Calculated properties

r2SCAN meta-GGA gives α-cristobalite AlPO4 a crystal density of 2.31 g/cm^3, a formation energy ΔEcp relative to the most competing phases of 8 meV per atom and a cohesion energy of 5.91 eV per atom. As measured, it has a density of 2.28 g/cm³ (orthorhombic (pseudotetragonal), calculated from X-ray cell).
r2SCAN meta-GGA predicts that monoclinic NiRhSe4 [P2/m, monoclinic] has a crystal density of 7.01 g/cm^3, a cohesion energy of 3.75 eV per atom and a N(EF) of 0.487 per eV per atom.
r2SCAN meta-GGA predicts that monoclinic Cu4GeO4 [C2/m, monoclinic] has a crystal density of 6.46 g/cm^3, a formation energy ΔEcp relative to the most competing phases of 33 meV per atom, a cohesion energy of 4.34 eV per atom and a N(EF) of 0.04 per eV per atom.
r2SCAN+rVV10 gives monoclinic Y2FeS5 [P21, monoclinic] a crystal density of 4.34 g/cm^3, a formation energy ΔEcp relative to the most competing phases of 58 meV per atom, a cohesion energy of 5.30 eV per atom and a N(EF) of 0.09 per eV per atom.
r2SCAN meta-GGA predicts that orthorhombic Sr2RhSe3F [Pnma, orthorhombic] has a crystal density of 5.62 g/cm^3, a formation energy ΔEcp relative to the most competing phases of 150 meV per atom and a cohesion energy of 4.46 eV per atom.
r2SCAN meta-GGA gives tetragonal SrTa3Au [I4mm, tetragonal] a crystal density of 11.88 g/cm^3, a formation energy ΔEcp relative to the most competing phases of 609 meV per atom, a cohesion energy of 5.54 eV per atom and a N(EF) of 1.11 per eV per atom.
r2SCAN meta-GGA gives rhombohedral BeB2N2 [R-3m, rhombohedral] a crystal density of 3.19 g/cm^3 and a cohesion energy of 5.77 eV per atom.
r2SCAN+rVV10 gives tetragonal TiSn3O5 [I4/mmm, tetragonal] a crystal density of 5.33 g/cm^3, a formation energy ΔEcp relative to the most competing phases of 266 meV per atom and a cohesion energy of 5.12 eV per atom.